First-principles data

According to PBEsol+SOC, tetragonal SrNiSn₃ in I4mm, no. 107 has a density of states within about 0.2 eV of the Fermi level of 0.348 states/eV per atom.

At the HSE06 level, Sr3PtIn3Sn2 in P-62m (+1% uniaxial strain along [0001]) shows a density of states within about 0.2 eV of the Fermi level of 0.320 states/eV per atom.

According to PBEsol, rhombohedral ordered In₀.₁₂₅Ga₀.₃₇₅Al₀.₅P in R3m, no. 160 has a hole mass (harmonic mean over directions) of 0.376 m_e.

At the PBEsol level, anosovite-type tantalum(V) nitride (-0.5% biaxial strain in the (100) plane) shows a mean electron mass of 0.38 electron masses.

According to PBEsol, monoclinic Au₃Bi₃Te₅Se in Cm, no. 8 (remark: doubtful: the cells may differ in a second way, such as a distortion that only some of them made, so their differences needn't come from the stated change) has a shear modulus (Hill average) of 6.66 GPa and a Young's modulus (Hill average) of 18.76 GPa.

At the r2SCAN level, cubic CrMn₂Co in Fm3̄m, no. 225 (+2.4% biaxial strain in the (110) plane, other dimensions held) shows a mean in-plane stress, positive in tension of 2.394 GPa.

According to vdW-DF-C09, tetragonal BaCdBiBr in P4/nmm, no. 129 (remark: without LO-TO splitting) has a top optical phonon of 148 cm⁻¹.

At the HSE06 level, tetragonal AmOCl (americium oxychloride) in P4/nmm, no. 129 (+2.25% uniaxial strain along [110]) shows a largest spin moment on one atom of 5.436 μB.

According to PBEsol, Ga6PAs5 in Cm (-3% biaxial strain in the (010) plane) has a volume of 21.3 Å³ per atom.

According to r2SCAN, rhombohedral ordered Hg₀.₂₅Mg₀.₇₅S in R3m, no. 160 has a volume of 23.4 Å³ per atom.

At the PBEsol level, Ga2O3 in Pbca shows a static permittivity of 15.8. Experimentally, Ga2O3 (C2/m) has a static permittivity of 10 (approximate).

According to HSE06, Fr4K2ICl5 in P-3m1 (at 2 GPa) has a change in volume of -11.07 %.